Formula, Space group, System, Theory, Remark, Result
(100) CuGaGeTe4 surface, #82, -, r²SCAN+rVV10, -, ionization potential 4.71 eV
MnAl5, #189, neutral manganese vacancy, r2SCAN, -, net moment change per monovacancy (ΔM_vac) 2 μB
(001) Pr2MgIr2 surface, #71, -, r2SCAN, "on (001), with the saddle 2.33 eV below the gas", DFT-r2SCAN reaction barrier for CO2 dissociation starting from the free molecule and clean surface 0.00 eV
LiAcBi, #129, -, r²SCAN+rVV10, -, theoretical band-gap energy 0.00 eV